Calculated properties

r2SCAN+D3(BJ) run on hexagonal Ge3SiC4 in #187, Si_Ge^{0} (site 2 of 2), 32-site supercell, all Δμ = 0 relative to the elemental phases finished: defect formation energy = -1.21 eV
HISS run on Ge2ZrF8 in C2/m, sheet, 1 layer finished: ionization energy = 8.22 eV
GGA-PBEsol run on cubic Zn2HfMg in #225, (110) facet, 4.6 Å slab finished: density of states within about 0.2 eV of the Fermi level = 0.942 states/eV per atom
GGA-PBEsol run on Rb3WO3F3 in R3, N substituting for O, 1 in 9 finished: net spin moment of the cell = 1 μB
HSE run on WPt4Cu3 in I4/mmm, (100) surface, 7.8 Å film finished: theoretical band gap = 0.00 eV
TASK run on rhombohedral CaSr8Ba6 in #148, (0001) facet, 8.5 Å slab finished: work function = 2.46 eV
r²SCAN run on tetragonal PdTa in #123, (110) facet, 5.9 Å slab finished: work function = 4.34 eV
BLYP run on tetragonal CrZr2HfN4 in #119 finished: density of states within about 0.4 eV of the Fermi level = 0.397 states/eV per atom, spin polarisation near the Fermi level = 25.74 %, largest spin moment on one atom = 2.791 μB